DFT results

substitutional N on an O site with added F near the amorphous Al₂O₃/amorphous InGaZnO₄ interface, 6.5 Å into the amorphous InGaZnO4 from interface 1 by HISS (remark: one site in one model; includes a wider rearrangement of the stack; an unsure charge correction; its depth differs with its charge; the same calculation in HSE06 missed its lab check) => thermodynamic transition level ε(+6/+4) relative to the valence band maximum of amorphous InGaZnO₄ 2.00 eV, thermodynamic transition level ε(+4/+2) relative to the valence band maximum of amorphous InGaZnO₄ 2.43 eV
O-site C near the a-HfO₂/a-InGaZnO₄ interface, 0.9 Å into the amorphous InGaZnO4 from interface 1 by HISS (remark: one site in one model; one charge is only metastable; the glass itself may hold the carrier; includes a wider rearrangement of the stack; the same calculation in HSE06 missed its lab check) => thermodynamic transition level ε(+4/+2) relative to the valence band maximum of amorphous InGaZnO₄ 4.07 eV, thermodynamic transition level ε(+2/0) relative to the valence band maximum of amorphous InGaZnO₄ 4.14 eV
N replacing O near the amorphous SiO₂/amorphous InGaZnO₄ interface (structural model 2), 1.5 Å into the amorphous InGaZnO4 from interface 1 by HISS (remark: one site in one model; a metastable level in HSE06; the defect moves or rebonds away from this site; includes a wider rearrangement of the stack; an unsure charge correction; the same calculation in HSE06 missed its lab check) => thermodynamic transition level ε(+5/+4) relative to the valence band maximum of amorphous InGaZnO₄ 2.50 eV